O8ScSr2Y3 (space group Pmn2_1) by r²SCAN+D3(BJ)-ATM => average electron effective mass 0.82 m_e
ordered Mg0.4Zn0.6Se0.6Te0.4 (space group Cm) by TASK => average electron effective mass 0.22 m_e
Cl5Cs4Tl (space group I4) by MS-B86bl (remark: doubtful) => average electron effective mass 0.90 m_e
AgLiSe (space group Cmme) by rSCAN (remark: doubtful) => average electron effective mass 0.32 m_e
ordered SnS0.25Se1.75 (space group P3m1) by rVV10 (remark: doubtful: the gap is so narrow that the bands may be inverted) => average electron effective mass 0.26 m_e
As2Li2PbSr (space group P-3m1) by DFT (r2SCAN) => average electron effective mass 0.21 m_e
Cu2LaO2ScTe2 (space group P4mm) by hybrid DFT (HSE06) => average electron effective mass 0.73 m_e
BaSrSc2S6 (space group Cm) by DFT (r2SCAN) (remark: doubtful) => average electron effective mass 0.88 m_e
ordered TlO3Br0.5Cl0.5 (space group R3m) by BEEF-vdW => average electron effective mass 0.91 m_e
ordered InSe0.5S0.5 (space group R3m) by GAM => average electron effective mass 0.15 m_e
Br3SbSr3 (space group Pm-3m) by GLLB-SC => average electron effective mass 0.46 m_e
ordered Cd0.25Mg0.75O (space group Cmmm) by mBJ => average electron effective mass 0.38 m_e
F6InKNaRb (space group F-43m) by DFT (PBEsol) => average electron effective mass 0.57 m_e
SrAl2Ge2O8 (space group P-3) by DFT (PBEsol) => average electron effective mass 0.44 m_e
LuMoO4F (space group P-1) by DFT (r2SCAN) => average electron effective mass 1.89 m_e
Na2O5S2 (space group P2_1/m) by DFT (r2SCAN) => average electron effective mass 1.71 m_e